First-principles data

crystal; symmetry; case; experiment; method; remark; result
NiCo3Si8; Cmmm; -; -; DFT (LDA); -; near-Fermi-level density of states (DOS, window half-width ≈ 0.4 eV) 0.272 states/eV per atom
hafnium molybdenum tungsten nitride HfMo₂WN₂; P4mm, No. 99; -; -; PET-OMat-S (machine-learned potential); -; K0 276 GPa
SnSTe; -; 2D form; -; DFT-PBEsol; doubtful; work function φ 4.87 eV
Sr₄As₂O; I4/mmm, No. 139; -; -; MACE-MPA-0 (machine-learned potential); -; K0 48 GPa
La₃Al₃N₂O₆; Cm, No. 8; uniaxially strained by +1.5% along [010]; -; MACE-MPA-0 (machine-learned potential); -; "strain energy 1.613 meV per atom; uniaxial stress (tension positive) 2.269 GPa"
K2TeCl6; Fm-3m; at 1 GPa; -; DFT-PBE; -; theoretical Eg 2.41 eV
Zr3Mo3Bi2; R32; -3% biaxial strain in the (0001) plane; -; r2SCAN+SOC; -; theoretical Eg 0.00 eV
Ga2AsBr; R3m; on the lattice of Ga2PBr; -; rev-vdW-DF2; -; "mean distance to the closest neighbouring atom 2.526 Å; average As-site bond length (3 nearest neighbors) 2.383 Å"
SiO2; P6222; -; -; BKS (force field); -; ΔE relative to P43212 -45.38 meV per atom
KNbO₃ (potassium metaniobate); C2/m, No. 12; -; -; HSE06@PBE; -; theoretical Eg 5.58 eV
gallium indium oxide GaIn₃O₆; Cm, No. 8; -; -; MACE-MPA-0 (machine-learned potential); -; formation energy from the elements -1.70 eV per atom
GeSb₂Se₄; I4̄m2, No. 119; -; -; rev-vdW-DF2; doubtful: it includes the strain energy of another functional's geometry; formation energy from the elements -0.18 eV per atom
CaCdAsI; Pmm2; -; -; DFT-PBEsol; doubtful; hole effective mass (harmonic mean over directions) 1.830 m_0
Co-Al-Fe compound Co₄Al₃Fe; P4/mmm, No. 123; +1% isotropic strain within the (100) plane; -; rev-vdW-DF2; -; net magnetization 0.66 Bohr magnetons per atom
Ba3Ru2CrO9; P63/mmc; -; -; PBE+U; -; net magnetization 0.00 Bohr magnetons per atom
Ta₃W₂C₃Si₂; R3m, No. 160; -; -; DFT-r2SCAN; -; theoretical Eg 0.00 eV
wurtzite InN; P63mc; -0.5% biaxial strain in the (11-20) plane; -; DFT-PBEsol; -; softest optical mode frequency at q = 0 (negative if unstable) 83.01 cm^-1
Ga₃PAs₂; P3m1, No. 156; +3.38% shear, axes [11̄00] and [0001]; -; GFN1-xTB (tight binding); -; "strain energy 2.356 meV per atom; shear stress 0.976 GPa"
indium gallium aluminum nitride InGaAlN₃; P3m1, No. 156; -; -; PET-OMAD-S+D3(BJ) (machine-learned potential); -; K0 170 GPa
magnesium zinc oxide Mg₅Zn₂O₇; I4/mmm, No. 139; uniaxially strained by +2.4% along [001]; -; SevenNet-l3i5 (machine-learned potential); -; "strain energy 3.019 meV per atom; uniaxial stress (tension positive) 3.985 GPa"
Mo2SSe3; -; sheet; -; HSE06@PBE; -; theoretical Eg 2.11 eV
indium sodium oxide InNaO; P4/mmm, No. 123; +2.25% isotropic strain within the (110) plane; -; DFT-PBEsol; -; volume per atom 17.1 Å^3/atom
GaAl3P3As; Cm; +1% biaxial strain in the (001) plane; -; GLLB-SC; -; hole effective mass (harmonic mean over directions) 0.316 m_0
HgZnSeTe; Pmm2, No. 25; -; -; DFT-PBEsol; without LO-TO splitting; top zone-centre optical mode 185 cm^-1
BiTe (bismuth monotelluride); R3̄m, No. 166; +0.75% isotropic strain within the (0001) plane; -; DFT-PBE; -; near-Fermi-level density of states (DOS, window half-width ≈ 0.2 eV) 0.625 states/eV per atom
Pb₃BrI₅; P3m1, No. 156; -; -; DFT (LDA); -; formation energy from the elements -0.98 eV per atom
Co₂Si (dicobalt silicide); P6̄2m, No. 189; keeping the Pt₂Si lattice; -; DFT-PBEsol; -; "mean distance to the closest neighbouring atom 2.467 Å; avg. 1NN shell distance (Co site) 2.678 Å"
chromium molybdenum carbide CrMoC₂; P4/mmm, No. 123; -; -; optB88-vdW; -; "near-Fermi-level density of states (DOS, window half-width ≈ 0.2 eV) 0.507 states/eV per atom; average vF 3.756 10⁵ m/s; spin polarization near EF 10.59 %; maximum spin magnetic moment on a single atom 1.867 Bohr magnetons"
SnHfSiO6; P2; -3% uniaxial strain along [010]; -; DFT (LDA); -; "strain energy 2.005 meV per atom; uniaxial stress (tension positive) -1.006 GPa"
yttrium aluminum nitride YAlN₂; R3̄m, No. 166; -; -; DFT-PBEsol; -; "hole effective mass (harmonic mean over directions) 0.443 m_0; VRH shear modulus G 100.9 GPa; E_VRH 258.9 GPa; elastic stiffness c11 349.9 GPa; elastic stiffness c12 138.6 GPa"
antiperovskite Fe₃NiN; -; keeping the Fe₃PdN lattice; unstrained Fe3NiN (Pm-3m): saturation moment per atom 1.44 μB; DFT-PBEsol; -; net magnetization 1.61 Bohr magnetons per atom
magnesium zirconium oxide Mg₂ZrO₄; Imma, No. 74; -; -; MACE-MPA-0 (machine-learned potential); -; K0 140 GPa